Simulation summary

| formula | symmetry | system | theory | remark | result |
|---|---|---|---|---|---|
| ordered Mg₀.₇₅Cd₀.₂₅Te | P4̄3m | Zr substitutional on Mg (Zr_Mg), ordered phase of the alloy | r2SCAN+rVV10 with HSE06 band edges | such peaks were too low in GaN | peak photon energy emitted if electron capture by the +2 charge state is radiative 1.37 eV |
| bromellite (BeO) | - | Er substitutional on Be (Er_Be) | r2SCAN with HSE06 band edges | the carriers may be the host's own; such peaks were too low in GaN; this method missed its lab check on levels | peak emission energy Eem for hole capture at charge 0 (if radiative) 6.79 eV |
| ordered In₀.₂₅Al₀.₇₅As | P4̄3m | interstitial Pt atom (Ptᵢ), ordered phase of the alloy | r2SCAN with HSE06 band edges | a lower state may be missing; such peaks were too low in GaN | peak photon energy emitted if electron capture by the +1 charge state is radiative 1.32 eV |
| As₂Se₃ | C2/m | interstitial Ag atom (Agᵢ) | r2SCAN+rVV10 with HSE06 band edges | a lower state may be missing; such peaks were too low in GaN; this method missed its lab check on levels | peak emission energy Eem for hole capture at charge -3 (if radiative) 0.43 eV |
| luzonite Ga3AlAs4 | P-43m | Cr on Al's site, an ordered alloy | r2SCAN with HSE06 band edges | such peaks were too low in GaN; this method missed its lab check on levels | peak emission energy Eem for hole capture at charge -1 (if radiative) 0.82 eV |
| ordered Ga₀.₂₅Al₀.₇₅P | P4̄3m | vanadium substitutional on Ga, ordered phase of the alloy | r2SCAN with HSE06 band edges | such peaks were too low in GaN; this method missed its lab check on levels | peak photon energy emitted if electron capture by the +1 charge state is radiative 1.81 eV |
| α-AlF₃ | R3̄c | vanadium substitutional on Al | r2SCAN with HSE06 band edges | such peaks were too low in GaN; this method missed its lab check on levels | peak photon energy emitted if electron capture by the +1 charge state is radiative 5.21 eV |
| Al₂MgO₄ spinel | - | Sb substitutional on Mg (Sb_Mg) | r2SCAN with HSE06 band edges | such peaks were too low in GaN | peak photon energy emitted if electron capture by the +2 charge state is radiative 3.14 eV |
| ordered Ga₀.₇₅Al₀.₂₅P | P4̄3m | Pt substitutional on Ga (Pt_Ga), ordered phase of the alloy | r2SCAN with HSE06 band edges | such peaks were too low in GaN | peak emission energy Eem for hole capture at charge -1 (if radiative) 0.95 eV |
| zinc-blende GaP | F-43m | interstitial Au | r2SCAN with HSE06 band edges | a lower state may be missing; a charge may not be stable; such peaks were too low in GaN | peak emission energy Eem for hole capture at charge 0 (if radiative) 0.68 eV |
| ordered Hf₀.₅Zr₀.₅O₂ | P2₁ | interstitial Li atom (Liᵢ), ordered phase of the alloy | r2SCAN with HSE06 band edges + a polaron self-interaction correction | the carriers may be the host's own; a lower state may be missing; such peaks were too low in GaN | peak emission energy Eem for hole capture at charge 0 (if radiative) 3.95 eV |
| ordered Ga₀.₅Al₀.₅Sb | P-4m2 | aluminum-site bismuth, ordered phase of the alloy | r2SCAN+rVV10 with HSE06 band edges | such peaks were too low in GaN | peak emission energy Eem for hole capture at charge 0 (if radiative) 0.55 eV |